non-crystalline In–Ga–Zn oxide with [In]:[Ga]:[Zn] = 2:1:1, In atom (bonded to 5 O; 3.12 Å from the defect) at interstitial H (charge -1; as H on metal; nearest metals Ga at 1.9 Å, In at 2.0 Å, Zn at 2.5 Å, In at 3.0 Å and In at 3.1 Å) | DFT (r2SCAN) (remark: not checked against measurements; a learned potential made the glass; usually not the lowest form at this charge; without the cell's charged background, about 0.2 eV higher per unit of positive charge; with the core hole its sign may differ) | In 1s binding energy shift in the initial-state approximation, relative to the In mean in the pristine film 0.20 eV | initial-state chemical shift of the In 1s XPS binding energy from the same atom's defect-free value -0.07 eV
TiAl in P4/mmm, free-standing 1.02 nm thick (001) film, indices of the four-atom cell, 5 atomic layers, both faces Al-terminated | PBEsol on rescaled r2SCAN geometries (remark: not checked against measurements) | per-atom excess energy E_exc vs. bulk (0 K, extra atoms vs. Al metal) 0.274 eV/atom | surface energy per nominal area at 0 K (excess atoms referenced to Al metal) 1.40 J/m^2
amorphous In-Ga-Zn oxide (In:Ga:Zn = 1:3:2), Zn atom (neighbours O at 1.93, 1.97, 2.02 and 2.31 Å; nearest metal Ga at 2.87 Å; 1.96 Å from the defect) at an O vacancy (charge +1; the missing O was bonded to 2 Ga and 1 Zn; nearest metals Ga at 1.7 Å, Ga at 1.8 Å, Zn at 2.0 Å, Ga at 2.7 Å and Zn at 3.4 Å) | DFT (r2SCAN) (remark: not checked against measurements; a learned potential made the glass; the isotropic part lacks core polarization; this form is never the stable one in HSE06) | ⁶⁷Zn Fermi contact coupling constant 36.1 MHz | smallest-magnitude principal value of the ⁶⁷Zn hyperfine tensor 28.5 MHz | ⁶⁷Zn hyperfine principal value (intermediate in magnitude) 28.7 MHz | largest-magnitude principal component of the zinc-67 hyperfine interaction 51.2 MHz
α-cristobalite SiO2(101) terminated by 4.9 non-geminal single silanol groups per nm², reaction O-Ru(C5H5)(CO)2* + H2O → O-Ru(OH)(CO)2* + CpH (co-reactant's ligand exchange; following O-H* + RuCpEt(CO)2 → O-Ru(C5H5)(CO)2* + C2H6; the grafted Ru is bonded to one O of the surface), surface supercell of 1.63 nm² | r2SCAN+rVV10 (remark: not checked against measurements) | adsorption energy of the reactant before it reacts (negative values mean binding) -0.74 eV | E(separated products) − E(separated reactants) 2.39 eV | reaction energy from separated reactants to separated products, best site found 1.51 eV | reaction energy ΔE, separated reactants → adsorbed products (before desorption) 0.56 eV | desorption energy E_des (gaseous product) 1.83 eV
amorphous In-Zn-O with In:Zn = 1:3, Zn atom (with a share of the trapped electrons; neighbours O at 2.00, 2.01 and 2.28 Å; nearest metal Zn at 2.59 Å; 1.69 Å from the defect) at an O vacancy (charge 0; the missing O was bonded to 1 In and 3 Zn; nearest metals Zn at 1.7 Å, Zn at 1.9 Å, In at 2.2 Å, Zn at 2.4 Å and Zn at 3.1 Å) | HSE06 on r2SCAN geometries (remark: such values missed their lab check; a learned potential made the glass; it may ionize in a larger cell) | ⁶⁷Zn NQCC (C_Q) 20.9 MHz | electric field gradient asymmetry parameter 0.49
rutile GeO2, Sn_Ge defect | DD-RSH-CAM | shortest Sn–O bond length, q = +2 1.90 Å | displacement of Sn from the lattice site in charge state +2 0.33 Å | shortest Sn–O bond length, q = 0 2.01 Å | displacement of Sn from the lattice site in charge state 0 0.00 Å
the reaction Co(iPr-dad)* → Co* + iPr-dad* on Co/Si-terminated CoSi(100), iPr-dad: 1,4-diisopropyl-1,4-diazabutadiene | optB88-vdW//rev-vdW-DF2 (remark: the same calculation in rev-vdW-DF2 missed its lab check; the barrier may be too low, as DFT didn't follow the whole path; a much lower path may exist) | barrier height from the adsorbed reactant to the transition state 1.78 eV
hydroxylated m-ZrO2(-111) (4.5 bridging OH nm⁻²) after exchange of 1.5 OH nm⁻² for Cl, cell area 1.33 nm² | rev-vdW-DF2//r2SCAN+rVV10 | shift of the vacuum level from the unmodified surface, relative to the potential deep in the slab 0.55 eV
N_O in low-density a-InGaZnO4 (5.53 g/cm³), O site, original bond lengths 1.90 Å (Ga), 2.02 Å (Zn), 2.11 Å (In), 2.12 Å (Zn) | DFT (r2SCAN) (remark: a learned potential made the glass; not checked against measurements, and a related check on crystals missed; the RPA puts such levels lower in energy; one site in one model) | (+/−) thermodynamic transition level below the conduction band edge 0.76 eV
a single O adatom on Ti(0001) | transition-state theory on r2SCAN+rVV10 with PBEsol's prefactor (remark: this method missed its lab check on barriers) | hopping rate per path in the easiest direction at 25 °C 130 s⁻¹ | hopping rate per path in the easiest direction at 100 °C 20000 s⁻¹ | hopping rate per path in the easiest direction at 250 °C 6.1e+06 s⁻¹ | hopping rate per path in the easiest direction at 400 °C 1.5e+08 s⁻¹
gas-phase dissociation GeH3(tBu) → GeH3 + tBu | PBE0-D3(BJ)//ωB97X-D3(BJ) (remark: not checked against measurements) | dissociation energy at 0 K 2.79 eV
LuNi2B2C in I4/mmm, DFT-r2SCAN optimised crystal structure | HSE06 + Boltzmann transport with a constant mean free path (remark: the same calculation in r2SCAN missed its lab check) | single-band carrier concentration at 295 K from the absolute value of the mean R_H 2.30 ×10²² cm⁻³ | Hall mobility at 295 K normalized to a 1 nm mean free path 2.79 cm²/(V s)